fluorinated monoclinic HfO2(-111), with 18.3 F per nm², N atom (bonded to H, N and C) of intact adsorbed benzotriazole, coverage 0.76 per nm² / PBEsol ΔSCF on r2SCAN+rVV10 geometries (remark: not checked against measurements; the surface is metastable, as it has a lower form; a bond of the surface opens) / core-level N 1s binding-energy shift (relative to N bonded to H, C and N in gaseous benzotriazole): 1.45 eV